At the r2SCAN meta-GGA level, a (0 1 0)-oriented surface of ordered Hf0.5Zr1.5S3 (No. 12) (5.3 Å thin film) shows a surface energy of 0.65 J/m2.
At the r2SCAN meta-GGA level, a (1 0 0)-oriented surface of K1 Na1 O5 Sm1 Ta1 (No. 129) (5.7 Å thin film) shows a surface energy of 0.78 J/m2.